First-principles data

| Formula | Case | Functional | Remark | Log10 of the rate of crossing the barrier in s⁻¹ (from the gas at 1 Torr, per free site, 150 °C) | Log10 of the rate of crossing the barrier in s⁻¹ (from the gas at 1 Torr, per free site, 250 °C) | Log10 of the rate of crossing the barrier in s⁻¹ (from the gas at 1 Torr, per free site, 350 °C) | Log10 of the rate constant of crossing the barrier in s⁻¹ (from the adsorbed state, 150 °C) | Log10 of the rate constant of crossing the barrier in s⁻¹ (from the adsorbed state, 250 °C) | Log10 of the rate constant of crossing the barrier in s⁻¹ (from the adsorbed state, 350 °C) |
|---|---|---|---|---|---|---|---|---|---|
| non-crystalline SiO₂ with 4.1 F atoms per square nanometre | ligand transfer F* + Al(CH3)3 → CH3* + AlF(CH3)2, which hands CH3 to a top Si atom (originally bonded to 3 O and 1 F), 1.45 nm² surface cell | transition-state theory on ωB97M-V//r2SCAN+rVV10 | r2SCAN+rVV10 missed its lab check on barriers; one patch of a glass that a learned potential made | -5.0 | -4.2 | -3.7 | -0.4 | 1.7 | 3.1 |